Computed values

1.3×10²¹ cm⁻³ Ga-doped SiC (polytype 4H, P63mc, C-site dopant fraction 2.78%), periodic supercell, dopant charge state q = 0, h site next to 4 Si, undoped r2SCAN cell parameters, site point group 3m, SOC not included; TASK on r2SCAN geometries (remark: not checked against measurements; another form is close in energy, and other methods may prefer it; the valence band edge is ill-defined); computed mean energy of the third-lowest majority-spin impurity band in the gap (above the valence band edge) 1.09 eV; computed bottom of the third-lowest majority-spin impurity band in the gap (above the valence band edge) 0.73 eV; computed top of the third-lowest majority-spin impurity band in the gap (above the valence band edge) 1.37 eV; filling of the third-lowest majority-spin impurity band in the gap 97 %; share on Ga of the third-lowest majority-spin impurity band in the gap 31 %; share on Ga's neighbors of the third-lowest majority-spin impurity band in the gap 24 %